{"compound": "double perovskite Cs2AgAsCl6", "space_group": "Fm-3m", "system": "fixed Cs2AgSbCl6 cell", "method": "PBEsol", "low-frequency dielectric constant": 27.4}
{"compound": "KHBr2", "space_group": "I4/mcm", "method": "PBEsol", "low-frequency dielectric constant": 7.9}
{"compound": "Mg4S2SeTe", "space_group": "P3m1", "method": "PBEsol", "low-frequency dielectric constant": 7.6}
{"compound": "BaGeV2O8", "space_group": "P-3m1", "method": "PBEsol", "low-frequency dielectric constant": 12.3}
{"compound": "Bi6TeO12", "space_group": "R-3", "method": "PBEsol", "low-frequency dielectric constant": 32.4}
{"compound": "SrCu2S2", "space_group": "I4/mmm", "method": "PBEsol", "remark": "doubtful", "low-frequency dielectric constant": 24.1}
{"compound": "SrLaPSe", "space_group": "R3m", "method": "PBEsol", "remark": "doubtful", "low-frequency dielectric constant": 20.2}
{"compound": "α-cristobalite SiO2", "space_group": "P4_12_12", "expt.": "static permittivity 3.81 (cristobalite, ceramic, microwave frequency)", "method": "PBEsol", "low-frequency dielectric constant": 4.0}